Calculated properties

| Compound | Symmetry | Case | Theory | Remark | Excess energy over the bulk crystal (0 K) [eV/atom] | Excess energy per nominal surface area (0 K) [J/m²] |
|---|---|---|---|---|---|---|
| titanium monoaluminide | P4/mmm | freestanding 0.23 nm thick membrane with (111) surface orientation, made, indices of the four-atom cell, 1 atomic layer | PBEsol on rescaled r2SCAN geometries | not checked against measurements | 1.704 | 1.99 |
| WC | P-6m2 | free-standing 0.83 nm diameter [10-10] nanowire, 26 atoms per repeat, as W13C13 | r2SCAN meta-GGA | not checked against measurements; magnetic here, unlike the bulk, perhaps spuriously | 1.398 | 4.43 |
| elemental rhodium | Fm-3m | freestanding 1.33 nm thick membrane with (100) surface orientation, made, 7 atomic layers | r2SCAN meta-GGA | not checked against measurements | 0.336 | 2.60 |
| copper | Fm-3m | free-standing [100] nanowire (d = 1.68 nm), 69 atoms per repeat | RPBE on rescaled r2SCAN geometries | not checked against measurements | 0.240 | 1.34 |